When an isolated slab with 12 metal-atom layers built from bulk P42/nmc Hf₀.₅Zr₀.₅O₂ in the (112) orientation (bare slab with cations ordered in alternating Hf and Zr planes, Miller indices for a 3.6 × 3.6 × 5.2 Å cell) is calculated with r2SCAN+rVV10 (remark: not checked against measurements), the energy of the parent bulk crystal relative to the bulk monoclinic (P21/c) phase is 94.9 meV per cation.
When an isolated slab with 2 metal-atom layers built from bulk P42/nmc HfO₂ in the (001) orientation (indices based on a 3.6 × 3.6 × 5.2 Å unit cell, F substituted for 2 O per 25 Å² on each face, 2 F per O removed) is calculated with PBEsol on r2SCAN+rVV10 geometries (remark: not checked against measurements), the energy of the parent bulk crystal relative to the bulk monoclinic (P21/c) phase is 134.8 meV per cation.
When an isolated slab with 2 metal-atom layers built from bulk ferroelectric Pca21 ZrO₂ in the (100) orientation (c as the polar axis, unpassivated) is calculated with LDA on r2SCAN+rVV10 geometries (remark: not checked against measurements), the energy of the parent bulk crystal relative to the bulk monoclinic (P21/c) phase is 40.1 meV per cation.